First-principles data

Formula, Space group, Case, Functional, Remark, Result
cubic Ta3CrRu4, Im-3m, -, DFT (r2SCAN), without LO-TO splitting, highest-frequency Γ mode without LO–TO splitting 254 cm^-1
orthorhombic Co2Ni2Ga3Hg, Fmmm, -, r2SCAN+rVV10, doubtful: it includes the strain energy of another functional's geometry, "energy of mixing ΔE_mix (reference states: CoNiGa2 and CoNiHg2, both in space group P4/mmm) 89.66 meV/atom"
rhombohedral TiRuCN, R-3m, -, r2SCAN+SOC, -, electronic density of states near the Fermi level (within about 0.2 eV) 0.684 states/eV per atom
rhombohedral ordered PbSe0.8Te0.2, R-3m, -, hybrid DFT (HSE06), -, calculated minimum direct energy gap 0.857 eV
Sc4GeO8, C2/m, -, MACE-MPA-0 (machine-learned potential), -, E_f -3.17 eV atom⁻¹
HfPtPd2, P4/mmm, -, DFT (r2SCAN), -, cell volume per atom 15.9 Å³/atom
La2Rh3Au, R-3m, -, DFT (r2SCAN), -, E_f -0.72 eV atom⁻¹
GaAl2N3, Imm2, -, DFT (r2SCAN), -, lattice parameter a 3.121 Å; cell length b 9.361 Å; lattice constant c 4.409 Å; ρ 4.272 g/cc; average distance from each atom to its closest neighbor 1.897 Å; minimum first-shell distance around N 1.886 Å
tetragonal BaCuZnGa2, I-4m2, -, DFT (PBEsol), without LO-TO splitting, highest-frequency Γ mode without LO–TO splitting 193 cm^-1
monoclinic ScPdAu4, C2/m, -, DFT-LDA, -, E_f -0.51 eV atom⁻¹
monoclinic Na2AcYTeS3, Pm, -, PET-OMat-S (machine-learned potential), -, "Hill-averaged shear modulus GH 20.04 GPa; modulus of elasticity (Hill average) 50.50 GPa; frequency of the highest optical mode at Γ in the computed cell 248.8 cm^-1; energy of mixing ΔE_mix (reference states: Na2AcYS4 and Na2AcYTe4, both in space group P2/m) 7.081 meV/atom; isotropic Poisson ratio (VRH) 0.260; longitudinal wave velocity of the polycrystalline aggregate 3.737 km/s"
trigonal NaCaLaCl6, P3, -, DFT (PBEsol), -, bulk modulus B 42 GPa
Sc5Cr, Cmmm, -, DFT (PBEsol), not the ground state; without LO-TO splitting, highest-frequency Γ mode without LO–TO splitting 246 cm^-1
MgZnSe2, R-3m, -1.2% biaxial strain in the (10-10) plane, hybrid DFT (HSE06), -, calculated minimum direct energy gap 1.550 eV
monoclinic VTaGe4, C2/m, at 10 GPa, optB88-vdW, -, electronic density of states near the Fermi level (within about 0.2 eV) 0.362 states/eV per atom
half-Heusler NbIrSn, -, -, mBJ, -, calculated minimum direct energy gap 1.134 eV
trigonal BaIrRhO6, P312, -1% uniaxial strain along [0001], hybrid DFT (HSE06), doubtful, calculated minimum direct energy gap 0.708 eV
tetragonal Ag2HgSnS4, I-42m, -, MS0, -, E_f -0.22 eV atom⁻¹
monoclinic KAlS2, C2, -, DFT (PBEsol), -, ε(0) 8.2
triclinic ScO2, P-1, +1% uniaxial strain along [001], hybrid DFT (HSE06), -, cell volume per atom 11.0 Å³/atom
tetragonal CsAgSe, P4/nmm, -, LDA (VWN), -, average electron effective mass 0.14 m0
monoclinic RbKNa4H6, C2/m, -, DFT (PBEsol), -, bulk modulus B 18 GPa
trigonal RbPtO6I, P312, -, r2SCAN+D3(BJ)-ATM, without LO-TO splitting, highest-frequency Γ mode without LO–TO splitting 670 cm^-1
W5Al, P4/mmm, on the lattice of Cr5Al, DFT (PBEsol), -, lowest ω_opt(Γ) (< 0 if imaginary) 107.3 cm^-1
tetragonal EuFeCoP2, I-4m2, -, DFT (r2SCAN), -, cell volume per atom 15.4 Å³/atom
In4P2AsSb, P3m1, -2% biaxial strain in the (0001) plane, PET-OMAD-S (machine-learned potential), without LO-TO splitting, highest-frequency Γ mode without LO–TO splitting 317 cm^-1
RhCd2Zn3, P4/mmm, -, DFT (PBEsol), -, cell volume per atom 15.9 Å³/atom
tetragonal CaCu2Si2N, I4/mmm, -, MACE-MPA-0 (machine-learned potential), -, elastic stiffness constant C44 37.16 GPa; isotropic Poisson ratio (VRH) 0.346; longitudinal wave velocity of the polycrystalline aggregate 5.853 km/s; S-wave velocity of the polycrystalline material 2.837 km/s; Debye characteristic temperature from elastic data 385.8 K
rhombohedral Ca3Al2Se6, R3, -, optPBE-vdW, -, cell volume per atom 28.9 Å³/atom
rhombohedral MgCdPd3Si, R3m, -, r2SCAN+rVV10, doubtful: it includes the strain energy of another functional's geometry, E_f -0.58 eV atom⁻¹
orthorhombic NbMo4Si, Amm2, +1% uniaxial strain along [001], BEEF-vdW, -, electronic density of states near the Fermi level (within about 0.2 eV) 0.854 states/eV per atom; E_strain 0.956 meV/atom; longitudinal stress in uniaxial tension (+) or compression (−) 2.118 GPa
rhombohedral ordered In0.5Ga0.5Se, R3m, -, PET-OMAD-S (machine-learned potential), -, elastic stiffness constant C44 21.71 GPa; isotropic Poisson ratio (VRH) 0.314; longitudinal wave velocity of the polycrystalline aggregate 3.382 km/s; S-wave velocity of the polycrystalline material 1.761 km/s; Debye characteristic temperature from elastic data 207.4 K